Computed values

compound	symmetry	system	method	average volume per atom [Å3/atom]
Ho1 Mn4 Ni8	Fmm2	-	PBE	12.5
ordered ZnS0.875Se0.125	P3m1	under 20 GPa pressure	Stillinger-Weber (force field)	17.9
LiRhIn2	Fm-3m	-	PET-OMAD-S (machine-learned potential)	16.6
germanium carbide (GeC)	P3m1	-	PBEsol+D3(BJ)	11.8